First-principles data

formula; symmetry; case; theory; remark; isotropic hyperfine interaction with the ²⁹Si nucleus [MHz]; axial spin-dipolar term b of the ²⁹Si A-tensor (A∥ = a_iso + 2b) [MHz]
diamond cubic Si; Fd-3m; Bi on Si's site next to S on Si's site, charge 0, spin 1/2, about Cs symmetry, nucleus: Si with 1 S at 2.33 Å and 3 Si at 2.33 to 2.35 Å, with the most spin, mean of 2 alike; r2SCAN on HSE06 geometries; "probably depends on the cell's size; the isotropic part lacks core polarization"; -37.5; -11.1
4H-CSi; -; missing silicon atom complexed with a sulfur dopant on a carbon site, 4H polytype, charge 0, spin 1, on the hexagonal site of C and the hexagonal site of Si, about Cs symmetry, nucleus: Si with 4 C at 1.83 to 1.91 Å, 1.83 Å from the atom with the most spin, mean of 2 alike, the higher in isotropic coupling's size of 2 such; DD-PBE0 on HSE06 geometries; the isotropic part lacks core polarization; 12.2; -0.49
β-N4Si3; -; technetium dopant on a silicon site, charge +1, spin 1, about Cs symmetry, nucleus: Si with 4 N at 1.71 to 1.75 Å, 2.95 Å from the atom with the most spin; PBEsol on HSE06 geometries; the isotropic part lacks core polarization; -18.3; -1.34